Computed values

Compound, System, Method, Remark, Result
"Si0.5Ge0.5(100), with OH on each dimer's Si and H on its Ge, on alternate sides of the row", "Si atom (in SiH3; bonded to 3 H, and to O of the surface) of the adsorbed product of the step O-H* + SiH3(NiPr2) → O-SiH3* + HNiPr2, coverage 0.82 per nm²", HSE06 ΔSCF on r2SCAN+rVV10 geometries, "its lab check passed, but had no case like this; one random arrangement of the alloy; the product may have lower forms", "Si 2p3/2 core ionization energy (relative to the vacuum level of the surface with no adsorbate, calibrated using one experimental peak) 106.00 eV; Si 2p3/2 binding energy shift relative to the substrate peak 2.26 eV"
"Si(100)-(2×1), with one NH2 and one H on each dimer, and every NH2 on the same side of the row", "Si atom (bonded to 3 Cl and Si) of intact adsorbed Si2Cl6, coverage 0.85 per nm²", r2SCAN ΔSCF on r2SCAN+rVV10 geometries, "its lab check passed, but had no case like this", "Si 2p3/2 core ionization energy (relative to the vacuum level of the surface with no adsorbate, calibrated using one experimental peak) 106.34 eV; Si 2p3/2 binding energy shift relative to the substrate peak 3.09 eV; Si 2p3/2 initial-state shift vs. the substrate line 1.59 eV; final-state (screening) contribution to the Si 2p3/2 binding energy shift from the substrate line 1.50 eV"
bare β-Si3N4(0001), "surface Si atom (bonded to 3 N, and to Cl of the adsorbate; 0.3 Å below the adsorbate-free surface's top heavy atom) beside reacted SiHCl3 (split into Cl2HSi (on N and Si) and Cl (on Si)), coverage 0.67 per nm²", r2SCAN ΔSCF on r2SCAN+rVV10 geometries, "its lab check passed, but had no case like this; the surface is metastable, as it has a lower form; other products may be lower", "Si 2p3/2 core ionization energy (relative to the vacuum level of the surface with no adsorbate, calibrated using one experimental peak) 107.32 eV; Si 2p3/2 binding energy shift relative to the substrate peak 0.51 eV; Si 2p3/2 initial-state shift vs. the substrate line 0.56 eV; final-state (screening) contribution to the Si 2p3/2 binding energy shift from the substrate line -0.05 eV"
amorphous SiO₂ surface with OH at an areal density of 4.1 nm⁻², "surface Si atom (bonded to 3 O, and to O of the adsorbate; 1.7 Å below the adsorbate-free surface's top heavy atom) beside intact adsorbed OH, surface coverage 0.69 nm⁻²", HSE06 ΔSCF on r2SCAN+rVV10 geometries, "its lab check passed, but had no case like this; one small patch, and a learned potential made the glass; the surface is metastable, as it has a lower form; a bond of the surface opens", "Si 2p3/2 core ionization energy (relative to the vacuum level of the surface with no adsorbate, calibrated using one experimental peak) 108.34 eV; Si 2p3/2 binding energy shift relative to the substrate peak -0.57 eV"